With HSE06, we obtain for InBaNaAs$_{2}$ (C2/m) an energy of formation of -0.7 eV per atom.
Calculations on CsCl-type HgLa with r²SCAN+rVV10 yield an energy of formation of -0.6 eV per atom.
With r²SCAN, we obtain for CdLaAsO (P4/nmm) an energy of formation of -2.0 eV per atom.
With r²SCAN+rVV10, we obtain for Cu$_{2}$SrGeSe$_{4}$ (Ama2) an energy of formation of -0.8 eV per atom.
With r²SCAN, we obtain for SrNaP (Pnma) an energy of formation of -1.0 eV per atom.
Calculations on MoTi$_{3}$C$_{4}$ (P4/mmm) with r²SCAN yield an energy of formation of -0.7 eV per atom.
Calculations on Rb$_{2}$OHBr (P2$_{1}$/m) with r²SCAN+rVV10 yield an energy of formation of -1.7 eV per atom.
With r²SCAN+rVV10, we obtain for Ba4Sb2O (I4mm) an energy of formation of -1.8 eV per atom.
With r²SCAN, we obtain for Y4P3 (Pm-3m) an energy of formation of -1.5 eV per atom.
With rev-vdW-DF2, we obtain for NOBF$_{4}$ (C2) an energy of formation of -1.9 eV per atom.
Calculations on InZr$_{2}$H$_{2}$ (I4/mmm) with r²SCAN yield an energy of formation of -0.5 eV per atom.
Calculations on NbNaI$_{2}$Cl$_{6}$ (P$\bar{1}$) with optB86b-vdW yield an energy of formation of -1.3 eV per atom.
With HSE06, we obtain for TiCaGeO$_{5}$ (Cc) an energy of formation of -2.7 eV per atom.
Calculations on GaInBa$_{2}$O$_{5}$ (Imma) with r²SCAN yield an energy of formation of -2.5 eV per atom.
With optB86b-vdW, we obtain for GeAs$_{4}$Te$_{7}$ (P$\bar{3}$m1) an energy of formation of 0.0 eV per atom.
Calculations on Sn$_{2}$LiAs$_{2}$ (R$\bar{3}$m) with r²SCAN+rVV10 yield an energy of formation of -0.3 eV per atom.